Simulation summary

| crystal | space group | case | method | remark | result |
|---|---|---|---|---|---|
| clean TiN(100) surface | - | reaction TiCl4 → TiCl3* + Cl* at a full inhibitor layer of acetylacetone (enol) (bound by Hacac → C5H7O2* + ½ H2; 3.4 per nm²), less one molecule per cell,, supercell area 1.78 nm², p_gas = 10 Pa | transition-state theory on rev-vdW-DF2//r2SCAN+rVV10 | not checked against measurements; from a constrained structure, not a true saddle; the rate leaves out the wait in a deeper state, so may be far too fast; the top may be a constrained point on the way into the layer; with estimated vibrations | log10 of the reverse rate constant in s⁻¹ at 250 °C -9.5; log10 of the reaction probability per surface collision at 250 °C -0.6 |
| PtAl | P2₁3, no. 198 | unsupported nanowire of diameter 0.87 nm with its axis along [100], made, 20 atoms per unit cell, composition Al₁₀Pt₁₀, T = 300 K, transport along the wire axis | PBEsol on rescaled r2SCAN geometries | not checked against measurements; very sensitive to the Fermi level | ballistic conductance at -0.2 eV relative to the Fermi level 2.81 G₀; ballistic conductance at -0.1 eV relative to the Fermi level 3.56 G₀; ballistic conductance at +0.1 eV relative to the Fermi level 2.95 G₀; ballistic conductance at +0.2 eV relative to the Fermi level 2.45 G₀ |
| gas-phase reaction TiCl4(PMe3) → TiCl4 + PMe3 | - | - | ωB97M(2)//PBE0-D3(BJ) | not checked against measurements | bond-breaking enthalpy at 298 K 79.9 kJ/mol |
| Li₂Sb | P6̄2c, no. 190 | cell and coordinates from the r²SCAN meta-GGA | r2SCAN + SOC + Boltzmann transport with a constant mean free path | not checked against measurements | transverse ordinary magnetoresistance Δρ/ρ0 (three-axis mean, B × mean free path = 100 T·nm) 1.0 %; transverse ordinary magnetoresistance Δρ/ρ0 (three-axis mean, B × mean free path = 1000 T·nm) 56 %; longitudinal orbital magnetoresistance Δρ/ρ at Bℓ = 100 T nm, averaged over three axes 0.44 %; longitudinal orbital magnetoresistance Δρ/ρ at Bℓ = 1000 T nm, averaged over three axes 15 % |
| dissociative electron ionisation of an isolated TeH(SH) molecule into Te(SH)⁺, atomic hydrogen and 2 outgoing electrons | - | - | PBE0-D3(BJ)//ωB97X-D3(BJ) | not checked against measurements; a ground state's spin is unsure | thermodynamic threshold energy at 0 K 10.99 eV |
| rutile TiO₂ | P4₂/mnm, no. 136 | yttrium substituting for titanium (Y_Ti), chemical potentials referenced to the elemental phases | r2SCAN with HSE06 band edges | not checked against measurements | energy of defect formation with the Fermi level at the gap centre 0.76 eV; most stable charge state with the Fermi level at midgap -1 e |
| H₂ adsorbed on the Ru(0001) surface with 2.5 preadsorbed acetylacetonate ligands per nm² | - | 1.59 nm² cell, acac: acetylacetonate | rev-vdW-DF2 | this method missed its lab check on clean surfaces; it may split as it lands; the clean surface's cell may differ in width | adsorption energy penalty vs. the clean surface (positive = weaker binding) 0.04 eV |
| C | Fd3̄m, no. 227 | substitutional sodium (Na_C), lowest formation energy configuration for each q | DD-r2SCAN | the spin is unsure | isotropic elastic dipole in charge state +1 with the Fermi level at the VBM (positive for lattice expansion) 30.7 eV |
| low-cristobalite SiO₂(101) (single-silanol coverage: 4.9 nm⁻²) | - | band of the O-H stretch of OH bonded to Si (2 modes per cell) at the reacting site before the step Hf-O-H* + ZrCl4 → Hf-O-ZrCl3* + HCl (earlier: HfCl4 binds at O-H and loses Cl as HCl, then H2O replaces the grafted group's Cl with OH, releasing HCl (three times)), 1.6 nm² supercell | PBEsol | - | mean bond distance of the stretching bonds 0.976 Å |
| single Mo adatom at a close-packed step on Mo(110) with 50% Ru in the edge row, at every other site | - | - | r2SCAN+rVV10 | this method missed its lab check on barriers; the slab's magnetism may be an artefact; the added element's arrangement is assumed | Ea for hopping on the upper terrace 0.714 eV; step-edge diffusion barrier (hopping along the step's foot) 0.696 eV; step-down diffusion barrier via the hopping mechanism, relative to the upper-edge site 1.078 eV; saddle-point energy for hopping down the step relative to the terrace-diffusion saddle point 0.873 eV; step-edge exchange barrier for downward transport, referenced to the adatom at the upper edge 0.524 eV; ESB for descent by exchange (descent transition state relative to terrace transition state) 0.319 eV |
| conversion of H₂O and Ge(OH)(GeH₃)₂(SiH₃) to Ge(OH)₂(GeH₃)₂ and SiH₄ in an aqueous medium | - | 1 M undissociated species in pure water, implicit solvent only | PBE0-D3(BJ)/SMD//B3LYP-D4 | checked against only a few measurements | ΔG_rxn at 25 °C -12.5 kJ/mol |
| oxygen vacancy in amorphous In–Zn–O (In:Zn = 1:2) | - | realization no. 1 of the 156-atom cell | HSE06 + transition-state theory with r2SCAN prefactors | a learned potential made the glass; not checked against measurements | log10 of the defect diffusion coefficient in cm²/s for charge state +2 at 100 °C -19.7; log10 of the defect diffusion coefficient in cm²/s for charge state +2 at 200 °C -15.7; log10 of the defect diffusion coefficient in cm²/s for charge state +2 at 300 °C -13.2; log10 of the defect diffusion coefficient in cm²/s for charge state +2 at 400 °C -11.4 |
| monoclinic ZrO₂ | P2₁/c, no. 14 | complex formed by carbon substituting for oxygen and a vacant oxygen site (C_O–Va_O), charge +1, spin 1/2, on the O site with 4 Zr at a mean 2.21 Å and the O site with 3 Zr at a mean 2.09 Å, about C1 symmetry, nucleus: Zr with 5 O at 2.05 to 2.18 Å and 1 C at 2.18 Å, 2.18 Å from the atom with the most spin | HSE06 | this charge is never the stable one; the isotropic part is numerically unsure by about 3 MHz; the isotropic part lacks core polarization | a_iso(⁹¹Zr) -15.9 MHz |
| 3C polytype of SiC (F-43m) in which phosphorus substitutes for 0.926% of the silicon atoms (4.5×10²⁰ dopants per cm³) | - | neutral dopants in a periodic supercell, undoped r2SCAN lattice parameters, without SOC | r2SCAN | the same calculation in HSE06 missed its lab check | optical mass m_opt of the unperturbed host bands filled to the same electron concentration 0.327 mₑ; rigid-band unscreened plasma energy of the pristine host at equal electron density 1.38 eV |
| polar orthorhombic (Pca21) Hf0.5Zr0.5O2 with Ce on 6.25% of the cation sites | - | (111) film at -2% biaxial strain, one quasi-random Hf15Zr15Ce2O64 cell | r2SCAN+rVV10 | not checked against measurements | average clamped static dielectric constant 23.1; low-frequency dielectric constant along the growth direction at constant strain 24.5; direction-averaged optical permittivity 5.04; static k value along the long a-axis at fixed strain 20.0; constant-strain static dielectric constant, b-axis component 24.3; static dielectric tensor component ε33 at fixed strain, with 3 along the polar axis c 25.0 |
| monoclinic HfO₂ | - | ruthenium at an interstitial site (Ruᵢ), M_tot = 1 μ_B at q = +3, M_tot = 2 μ_B at q = +2 | r2SCAN | a lower electronic state was found; the spin is unsure; the host also self-traps holes; such barriers missed their lab check, and real ones can be far lower | classical hole capture barrier at charge +2 from the configuration coordinate diagram 0.00 eV; Marcus activation energy for hole capture by the defect in charge state +2 0.03 eV |
| cobalt on the Si sublattice at the Σ11 (113)[11̄0] symmetric tilt grain boundary in fluorite CoSi₂ | - | 2.13 at/nm² of solute | r2SCAN | the functionals differ on the solute's moment | cobalt solute magnetic moment 0.68 μ_B |
| gaseous MoI | - | name: molybdenum monoiodide | binary-encounter-Bethe (BEB) theory on Hartree-Fock orbitals with an ωB97M-V threshold | not checked against measurements; its ionization threshold is unsure; Hartree-Fock's electronic state may differ from DFT's | σ_ion (total, electron impact, 8 eV) 0.0390 Å²; σ_ion (total, electron impact, 10 eV) 0.970 Å²; σ_ion (total, electron impact, 12 eV) 2.61 Å²; σ_ion (total, electron impact, 15 eV) 5.04 Å²; σ_ion (total, electron impact, 20 eV) 7.85 Å²; σ_ion (total, electron impact, 30 eV) 10.7 Å² |
| gas-phase ion-pair formation e⁻ + GeH2MeCl → GeH2Me⁺ + Cl⁻ + e⁻ | - | - | r2SCAN-D4//ωB97X-D3(BJ) | not checked against measurements | thermodynamic threshold energy at 0 K 8.06 eV |
| the aqueous reaction H2O + Si(OH)(OSiH3)3 → SiH3(OH) + Si(OH)2(OSiH3)2 | - | undissociated molecules at 1 mol/L in pure water, no explicit solvent | PBE0-D3(BJ)/SMD//B3LYP-D4 | checked against only a few measurements | ΔG_rxn at 25 °C 5.3 kJ/mol |
| an antiparallel bilayer of HfS2 with its upper layer shifted 1/6 of the cell's long diagonal from AbC CbA stacking | - | sites lettered from the bottom, anions in capitals, AbC AcB is at 1/3 | r2SCAN+rVV10 | not checked against measurements | E_tot − E_tot(AbC AcB stacking) 37.01 meV per unit cell; interlayer separation measured between the facing planes of atoms 3.368 Å; Δφ (electrostatic potential in vacuum, above minus below) 8.3 mV |
| cyclo[CCCH₂CH₂CHCHCHCH₂]* → cyclo[CCCH₂CHCHCHCHCH₂]* + H* on Al/Ir-terminated IrAl(110) | - | - | harmonic transition-state theory on optB88-vdW//rev-vdW-DF2 | the same calculation in rev-vdW-DF2 missed its lab check on barriers | log10 of the forward rate constant in s⁻¹ at 200 °C 6.4; log10 of the forward rate constant in s⁻¹ at 300 °C 7.6; log10 of the forward rate constant in s⁻¹ at 400 °C 8.5; lg(k_rev/s⁻¹) at 300 °C, site-normalised, unit coverages 2.5 |
| Si | - | complex formed by substitutional boron and substitutional selenium (B_Si–Se_Si), charge +1, C3v symmetry, atom: the defect's B, with 3 Si and 1 Se as neighbours | r2SCAN | - | Einstein wavenumber ν̃_E in the stiffest direction with the remaining atoms held fixed 606 1/cm; Einstein wavenumber along the intermediate principal axis (all other atoms fixed) 602 1/cm; lowest principal Einstein frequency of the atom with the rest of the lattice held fixed 263 1/cm |
| the gas-phase reaction SiMe(NMe2)3 → SiHMe(NMe2)2 + MeN=CH2 | - | - | ωB97M(2)//PBE0-D3(BJ) | not checked against measurements | one-step enthalpy of the transition state relative to the reactants at 298 K 334.8 kJ/mol |
| isolated neutral Ne–Fe diatomic system | - | lowest electronic state identified | scalar-relativistic r2SCAN | - | HOMO eigenvalue at an interatomic distance of 2.8 Å -4.37 eV |
| Cu | Fm3̄m, no. 225 | F_Cu-O_i pair, 3.26 Å pair in a 108-site cell, 1 host atom common to both first shells, O–Cu coordination number 6 | RPBE on rescaled r2SCAN geometries | not checked against measurements; the interaction reaches far, so further shells and periodic images may matter | binding energy Eb (positive values indicate an attractive interaction) 0.058 eV |
| monoclinic (P21/c) ZrO2 with Co on 6.25% of the cation sites and compensating vacancies on 3.12% of the O sites | - | stress-free, one quasi-random Zr30Co2O62 cell | r2SCAN+rVV10 | - | unit-cell angle β 99.5 degrees; cell volume normalized per cation site 34.95 Å3; net spin moment per supercell from a spin-parallel start 6 μ_B |
| an adlayer of atomic W on Si-terminated tetragonal WSi2(112) | - | 1.24 nm² cell | rev-vdW-DF2 | not checked against measurements; at best metastable in rev-vdW-DF2 | adsorbate formation energy averaged over the layer, 18.5 nm⁻², taking W(s) as the zero of energy for W 0.88 eV |
| the aqueous cleavage of the Si-N bond of Si(NH2)3-NHBH2 (a cluster model of SiBN) by water | - | 3 further explicit waters, in pure water, an alternative to the lowest path found, associative path | LC-ωPBE-D3(BJ)/SMD//B3LYP-D4 | this method missed its lab check; ωB97M-V's Si-N barriers are far below those from measured etch rates | Gibbs free energy of activation ΔG‡ at 25 °C for the greatest climb from the reactants or any previously reached minimum 109.4 kJ/mol |
| LiF(100) facet | - | top Li atom (originally bonded to 5 F) carrying 1 OCH3 (the surface has 1 F fewer), surface unit cell of 1.18 nm² | r2SCAN+rVV10 | - | Li Bader charge 0.91 e; summed ligand Bader charge -0.90 e; Δz of the Li atom (positive outward) -0.01 Å; minimum bond length of the Li atom to the surface 1.93 Å; number of bonds anchoring the lithium atom to the surface that remain 4 |
| gaseous MoH2F3⁻ | - | triplet, anion of: trifluorodihydridomolybdenum | ωB97X-D3(BJ) | - | lowest integrated spin density on a single H atom (Hirshfeld partitioning) 0.02; highest Hirshfeld atomic spin density on any H atom 0.03; lowest integrated spin density on a single F atom (Hirshfeld partitioning) 0.05; highest Hirshfeld atomic spin density on any F atom 0.07 |
| monoclinic (P21/c) HfO2 with Y on 6.25% of the cation sites and compensating vacancies on 1.56% of the O sites | - | clamped to the polar phase's (001) plane at -2% biaxial strain, in its own lowest orientation, one quasi-random Hf30Y2O63 cell | r2SCAN | not checked against measurements | average clamped static dielectric constant 16.7; static permittivity normal to the film at fixed strain, with its long axis along the film's normal and its twofold axis in the film's plane 14.7; direction-averaged optical permittivity 4.52; smallest principal value of εr^S (static) 14.2; middle principal static relative permittivity at fixed strain 17.6; highest principal static relative permittivity at constant strain 18.3 |